Computed values

According to rev-vdW-DF2, solid Ir(C16H27)(C2H4)2 (C16H27 has SMILES Cc1c(C(C)C)c(C(C)C)[c-](C)c1C(C)C) (hypothetical molecular crystal, P21/c, primitive cell containing 4 f.u., structure prototype: the Rh analog) (remark: this method missed its lab check on differences between like compounds; this functional's sublimation energies depend on the pseudopotentials) has a sublimation energy at 0 K without ZPE of 116.4 kJ mol⁻¹, an enthalpy of sublimation at 298 K, estimated as the static sublimation energy minus 2RT of 111.5 kJ mol⁻¹, a rigid-molecule static sublimation energy (in-crystal molecular geometry) of 122.4 kJ mol⁻¹ and a single-molecule energy change on optimisation in vacuo from the solid-state geometry of -6.0 kJ mol⁻¹.

According to PBE0-D4//rev-vdW-DF2, solid Ru(C10H18N2P)2(nbd) (C10H18N2P has SMILES CC(C)(C)c1n[n-]c(C(C)(C)C)p1) (molecular crystal, SG P-1, 2 f.u./primitive cell, disordered structure treated as ordered) (remark: the same calculation in rev-vdW-DF2 missed its lab check on differences between like compounds) has a sublimation energy at 0 K without ZPE of 134.4 kJ mol⁻¹, an enthalpy of sublimation at 298 K, estimated as the static sublimation energy minus 2RT of 129.5 kJ mol⁻¹ and a ΔE_disp (D4 part of the static sublimation energy) of 163.2 kJ mol⁻¹.

At the rev-vdW-DF2 level, the sublimation 1/2 Ga2(OSiMe3)2Cl4(s) → GaC3Cl2H9OSi(g) (hypothetical molecular crystal, P21/c, primitive cell containing 2 f.u., structure prototype: the Al analog) (remark: this method missed its lab check on differences between like compounds; this functional's sublimation energies depend on the pseudopotentials) shows a sublimation energy at 0 K without ZPE of 161.8 kJ mol⁻¹ and a ΔH_sub(298 K) of 156.5 kJ mol⁻¹.

According to rev-vdW-DF2, solid Cd(C11H22N2PSSe)2 (C11H22N2PSSe has SMILES CC(C)P(=S)(N=C([Se-])N1CCCC1)C(C)C) (molecular crystal, SG P-1, 2 f.u./primitive cell, disordered structure treated as ordered) (remark: this method missed its lab check on differences between like compounds; this functional's sublimation energies depend on the pseudopotentials) has a sublimation energy at 0 K without ZPE of 232.8 kJ mol⁻¹, an enthalpy of sublimation at 298 K, estimated as the static sublimation energy minus 2RT of 227.8 kJ mol⁻¹, a rigid-molecule static sublimation energy (in-crystal molecular geometry) of 243.4 kJ mol⁻¹ and a single-molecule energy change on optimisation in vacuo from the solid-state geometry of -10.6 kJ mol⁻¹.

At the r2SCAN+rVV10//rev-vdW-DF2 level, solid Mo(C4H6F3O)4O (C4H6F3O has SMILES CC(C)([O-])C(F)(F)F) (molecular crystal, space group P-1, hypothetical packing copied from the W analogue) (remark: the same calculation in rev-vdW-DF2 missed its lab check on differences between like compounds) shows a sublimation energy at 0 K without ZPE of 142.0 kJ mol⁻¹ and a ΔH_sub(298 K) of 137.6 kJ mol⁻¹.

According to r2SCAN-D4//rev-vdW-DF2, the sublimation 1/2 Zn2(C6H19N4Si)2(Et)2(s) → ZnC8H24N4Si(g) (C6H19N4Si has SMILES CN(C)[Si]([NH-])(N(C)C)N(C)C) (molecular solid, P21/c, 2 f.u. per primitive cell) (remark: the same calculation in rev-vdW-DF2 missed its lab check on differences between like compounds) has a sublimation energy at 0 K without ZPE of 146.8 kJ mol⁻¹ and an enthalpy of sublimation at 298 K, estimated as the static sublimation energy minus 2RT of 141.8 kJ mol⁻¹.

According to r2SCAN+rVV10//rev-vdW-DF2, solid Ti(C13H14)(OMe)(Me) (C13H14 has SMILES CC(C)(c1ccc[cH-]1)c1ccc[cH-]1) (hypothetical molecular crystal, P21/c, primitive cell containing 4 f.u., structure prototype: the Zr analog) (remark: the same calculation in rev-vdW-DF2 missed its lab check on differences between like compounds) has a sublimation energy at 0 K without ZPE of 118.1 kJ mol⁻¹ and an enthalpy of sublimation at 298 K, estimated as the static sublimation energy minus 2RT of 113.1 kJ mol⁻¹.

At the PBE0-D4//rev-vdW-DF2 level, solid W(C5H4tBu)2H2 (hypothetical molecular crystal, P-1, primitive cell containing 2 f.u., structure prototype: the Mo analog) (remark: the same calculation in rev-vdW-DF2 missed its lab check on differences between like compounds) shows a sublimation energy at 0 K without ZPE of 105.7 kJ mol⁻¹, an enthalpy of sublimation at 298 K, estimated as the static sublimation energy minus 2RT of 100.7 kJ mol⁻¹ and a ΔE_disp (D4 part of the static sublimation energy) of 119.7 kJ mol⁻¹.

According to r2SCAN-D4//rev-vdW-DF2, solid Rh(C8H12)(C7H7O) (C8H12 has SMILES CC1=C(C)C(C)=C1C, C7H7O has SMILES CC([O-])=C1C=CC=C1) (hypothetical molecular crystal, P-1, primitive cell containing 2 f.u., structure prototype: the Co analog) (remark: the same calculation in rev-vdW-DF2 missed its lab check on differences between like compounds) has a sublimation energy at 0 K without ZPE of 103.7 kJ mol⁻¹, an enthalpy of sublimation at 298 K, estimated as the static sublimation energy minus 2RT of 98.8 kJ mol⁻¹ and a ΔE_disp (D4 part of the static sublimation energy) of 62.6 kJ mol⁻¹.

At the r2SCAN+rVV10//rev-vdW-DF2 level, the sublimation Al2(C6H9F3NO)2(Me)4(s) → Al2(C6H9F3NO)2(Me)4(g) (C6H9F3NO has SMILES CC(C)(C)N=C([O-])C(F)(F)F) (molecular crystal, SG P21/c, 2 f.u./primitive cell, disordered structure treated as ordered) (remark: the same calculation in rev-vdW-DF2 missed its lab check on differences between like compounds) shows a sublimation energy at 0 K without ZPE of 134.5 kJ mol⁻¹ and an enthalpy of sublimation at 298 K, estimated as the static sublimation energy minus 2RT of 129.5 kJ mol⁻¹.

According to rev-vdW-DF2, solid In(C13H20N2O2)Cl (C13H20N2O2 has SMILES CC([O-])=CC(C)=NCCCN=C(C)C=C(C)[O-]) (molecular solid, P-1, 4 f.u. per primitive cell) (remark: this method missed its lab check on differences between like compounds; this functional's sublimation energies depend on the pseudopotentials) has a sublimation energy at 0 K without ZPE of 154.0 kJ mol⁻¹, an enthalpy of sublimation at 298 K, estimated as the static sublimation energy minus 2RT of 149.1 kJ mol⁻¹, a rigid-molecule static sublimation energy (in-crystal molecular geometry) of 167.3 kJ mol⁻¹ and a single-molecule energy change on optimisation in vacuo from the solid-state geometry of -13.2 kJ mol⁻¹.

According to PBE0-D4//rev-vdW-DF2, solid C4H11ClSi (SMILES C[Si](C)(C)CCl) (molecular crystal, space group Pna21, 4 formula units per primitive cell) (remark: the same calculation in rev-vdW-DF2 missed its lab check on differences between like compounds) has a sublimation energy at 0 K without ZPE of 55.0 kJ mol⁻¹, a ΔH_sub(298 K) of 50.1 kJ mol⁻¹ and a ΔE_disp (D4 part of the static sublimation energy) of 54.5 kJ mol⁻¹.

At the PBE0-D4//rev-vdW-DF2 level, solid Al(C12H22N3)(Me)2 (C12H22N3 has SMILES CN(C)Cc1ccc(CNC(C)(C)C)[n-]1) (molecular solid, P21/c, 4 f.u. per primitive cell) (remark: the same calculation in rev-vdW-DF2 missed its lab check on differences between like compounds) shows a sublimation energy at 0 K without ZPE of 114.1 kJ mol⁻¹, an enthalpy of sublimation at 298 K, estimated as the static sublimation energy minus 2RT of 109.2 kJ mol⁻¹ and a ΔE_disp (D4 part of the static sublimation energy) of 110.4 kJ mol⁻¹.

At the r2SCAN+rVV10//rev-vdW-DF2 level, the Zr(C12H22N2Si2)2 crystal (molecular solid, C2/c, 2 f.u. per primitive cell) (remark: the same calculation in rev-vdW-DF2 missed its lab check on differences between like compounds) shows a sublimation energy at 0 K without ZPE of 171.3 kJ mol⁻¹ and an enthalpy of sublimation at 298 K, estimated as the static sublimation energy minus 2RT of 166.4 kJ mol⁻¹.

According to rev-vdW-DF2, the transfer of Ta2I10 from the crystal to the gas phase (hypothetical P-1 molecular crystal with the packing of its Nb counterpart, primitive cell with Z = 1) (remark: this method missed its lab check on differences between like compounds; this functional's sublimation energies depend on the pseudopotentials) has a sublimation energy at 0 K without ZPE of 211.5 kJ mol⁻¹, a ΔH_sub(298 K) of 206.6 kJ mol⁻¹, a rigid-molecule static sublimation energy (in-crystal molecular geometry) of 212.8 kJ mol⁻¹ and a single-molecule energy change on optimisation in vacuo from the solid-state geometry of -1.3 kJ mol⁻¹.

According to r2SCAN-D4//rev-vdW-DF2, solid Ga(C2H6Se)Cl3 (C2H6Se has SMILES C[Se]C) (molecular crystal, space group Pbcm, 4 formula units per primitive cell) (remark: the same calculation in rev-vdW-DF2 missed its lab check on differences between like compounds) has a sublimation energy at 0 K without ZPE of 98.5 kJ mol⁻¹, a ΔH_sub(298 K) of 93.0 kJ mol⁻¹ and a ΔE_disp (D4 part of the static sublimation energy) of 43.7 kJ mol⁻¹.

At the PBE0-D4//rev-vdW-DF2 level, the HfBr4 crystal (molecular crystal, space group Pa-3, 8 formula units per primitive cell, hypothetical packing copied from the Ti analogue) (remark: the same calculation in rev-vdW-DF2 missed its lab check on differences between like compounds; the real compound may be bridged, and far less volatile) shows a sublimation energy at 0 K without ZPE of 67.4 kJ mol⁻¹, a ΔH_sub(298 K) of 62.4 kJ mol⁻¹ and a ΔE_disp (D4 part of the static sublimation energy) of 76.0 kJ mol⁻¹.

According to PBE0-D4//rev-vdW-DF2, solid Ni(C13H14) (C13H14 has SMILES c1c[cH-]c(CCCc2ccc[cH-]2)c1) (molecular solid, P21/c, 4 f.u. per primitive cell) (remark: the same calculation in rev-vdW-DF2 missed its lab check on differences between like compounds) has a sublimation energy at 0 K without ZPE of 87.5 kJ mol⁻¹, an enthalpy of sublimation at 298 K, estimated as the static sublimation energy minus 2RT of 82.5 kJ mol⁻¹ and a ΔE_disp (D4 part of the static sublimation energy) of 90.9 kJ mol⁻¹.

According to r2SCAN+rVV10//rev-vdW-DF2, the sublimation 1/2 Ta2(OiPr)8(OMe)2(s) → TaC13H31O5(g) (molecular solid crystallizing in P-1, primitive cell containing 1 formula unit) (remark: the same calculation in rev-vdW-DF2 missed its lab check on differences between like compounds) has a sublimation energy at 0 K without ZPE of 161.2 kJ mol⁻¹ and a ΔH_sub(298 K) of 157.0 kJ mol⁻¹.

At the r2SCAN+rVV10//rev-vdW-DF2 level, solid Hf(C5H4tBu)2Cl2 (molecular crystal, space group P21, 2 formula units per primitive cell, hypothetical packing copied from the Ti analogue) (remark: the same calculation in rev-vdW-DF2 missed its lab check on differences between like compounds) shows a sublimation energy at 0 K without ZPE of 143.2 kJ mol⁻¹ and an enthalpy of sublimation at 298 K, estimated as the static sublimation energy minus 2RT of 138.3 kJ mol⁻¹.

According to rev-vdW-DF2, the sublimation 1/2 Ga2(NMe2)4(Me)2(s) → GaC5H15N2(g) (molecular crystal, SG P21/c, 4 f.u./primitive cell, disordered structure treated as ordered) (remark: this method missed its lab check on differences between like compounds; this functional's sublimation energies depend on the pseudopotentials) has a sublimation energy at 0 K without ZPE of 133.1 kJ mol⁻¹ and a ΔH_sub(298 K) of 127.8 kJ mol⁻¹.

At the r2SCAN+rVV10//rev-vdW-DF2 level, solid Hf(C11H19O2)4 (C11H19O2 has SMILES CC(C)C(=O)C=C([O-])CC(C)(C)C) (molecular solid, C2/c, 2 f.u. per primitive cell) (remark: the same calculation in rev-vdW-DF2 missed its lab check on differences between like compounds) shows a sublimation energy at 0 K without ZPE of 206.3 kJ mol⁻¹ and a ΔH_sub(298 K) of 204.1 kJ mol⁻¹.

According to r2SCAN+rVV10//rev-vdW-DF2, solid In(C12H22N3)(Me)2 (C12H22N3 has SMILES CN(C)Cc1ccc(CNC(C)(C)C)[n-]1) (hypothetical molecular crystal, P21/c, primitive cell containing 4 f.u., structure prototype: the Al analog) (remark: the same calculation in rev-vdW-DF2 missed its lab check on differences between like compounds; the real compound may be bridged, and far less volatile) has a sublimation energy at 0 K without ZPE of 129.4 kJ mol⁻¹ and an enthalpy of sublimation at 298 K, estimated as the static sublimation energy minus 2RT of 124.5 kJ mol⁻¹.

At the rev-vdW-DF2 level, the transfer of HfI4 from the crystal to the gas phase (1D chain structure, C2/c, 4 f.u. per primitive cell) (remark: this method missed its lab check on differences between like compounds; this functional's sublimation energies depend on the pseudopotentials) shows a sublimation energy at 0 K without ZPE of 121.8 kJ mol⁻¹ and a ΔH_sub(298 K) of 117.0 kJ mol⁻¹.